First-principles data

Compound & Space group & Functional & Optical reflectivity R at 450 nm [%] & Optical reflectivity R at 550 nm [%] & Optical reflectivity R at 633 nm [%] & Optical reflectivity R at 650 nm [%] \\
\hline
ReOF3 & P42/mnm & r²SCAN+rVV10 & 15 & 36 & 36 & 36 \\
Hf5Ru6Al & Immm & r²SCAN & 45 & 49 & 51 & 51 \\
CuPd$_{6}$Ta & P4/mmm & r²SCAN & 64 & 63 & 60 & 61 \\
La$_{2}$NiRhSn$_{4}$ & Amm2 & r²SCAN & 43 & 44 & 48 & 48 \\
Cu$_{5}$Pt$_{2}$Rh & I4/mmm & r²SCAN & 59 & 62 & 68 & 68 \\
GeYZr & P4/nmm & r²SCAN & 48 & 48 & 44 & 44 \\
CaGa7 & C2/m & r²SCAN & 76 & 76 & 74 & 73 \\
La8IrSe4S3 & R-3m & r²SCAN+rVV10 & 24 & 16 & 27 & 29 \\
Sr5Au4Ge & P4/mmm & r²SCAN & 24 & 47 & 60 & 63 \\
Al$_{8}$Au$_{4}$LaSi & I4/mmm & r²SCAN & 47 & 46 & 44 & 44 \\
LaCoAl4 & Cmcm & r²SCAN & 57 & 55 & 54 & 53 \\
Ga$_{3}$Ir$_{2}$La$_{2}$ & C2/m & r²SCAN & 45 & 48 & 52 & 52 \\
Hf2AgAu & P4mm & r²SCAN & 57 & 50 & 50 & 51 \\
MgScSn & P6$_{3}$/mmc & r²SCAN & 45 & 44 & 44 & 45 \\
Ag$_{2}$Mg$_{2}$Sn$_{2}$Sr & R$\bar{3}$m & r²SCAN & 52 & 49 & 49 & 49 \\
Cu$_{5}$Mg$_{2}$Zn$_{5}$ & Pmmm & r²SCAN & 62 & 78 & 77 & 77 \\
AgFe$_{2}$Pd$_{3}$ & P4/mmm & r²SCAN & 56 & 60 & 62 & 62 \\
Ir$_{9}$Sc$_{2}$Zr & P4/mmm & r²SCAN & 46 & 61 & 63 & 63 \\
AgAl$_{2}$LaPd & P4/nmm & r²SCAN & 49 & 57 & 58 & 61 \\
FeNp2N3 & Immm & r²SCAN & 32 & 34 & 37 & 38 \\
Ga$_{3}$In$_{5}$ & Cmmm & r²SCAN & 91 & 91 & 91 & 91 \\
NbTa$_{4}$W$_{4}$ & I4/mmm & r²SCAN & 51 & 53 & 55 & 55 \\
Ag6TeS2 & C2/m & r²SCAN+rVV10 & 30 & 33 & 36 & 37 \\
NpRu$_{2}$Si$_{2}$ & I4/mmm & r²SCAN & 43 & 49 & 49 & 49 \\
Ti2Ta6W & P-3m1 & r²SCAN & 45 & 43 & 55 & 58 \\
Sr2Zn3AlSn4 & P-4m2 & r²SCAN & 59 & 56 & 55 & 55 \\
La3Mg3PtAu2 & P-62m & r²SCAN & 53 & 60 & 63 & 64 \\
Hf2ZrNi9 & P4/mmm & r²SCAN & 59 & 67 & 60 & 60 \\
CaZn10In & Pmmm & r²SCAN & 75 & 73 & 75 & 75 \\
AlZn$_{4}$Zr$_{5}$ & P4/mmm & r²SCAN & 54 & 57 & 54 & 54 \\
ScMgPt2Al2 & P-3m1 & r²SCAN & 44 & 51 & 58 & 59 \\
Al$_{7}$La$_{3}$Pd$_{4}$ & C2/m & r²SCAN & 54 & 59 & 62 & 63 \\